Computed values

* tetragonal Al6ScMg (space group P4/mmm), +1% (001) biaxial strain, out-of-plane dimension fixed: r²SCAN (remark: doubtful: the k-mesh, or the interpolation on it, may be too coarse) shortest bond length from Mg to its first coordination sphere 2.904 angstrom, maximum distance from Mg to its first-shell neighbors 2.926 angstrom
* K2NaSmCl6 (space group Fm-3m): r²SCAN E_f -2.21 eV per atom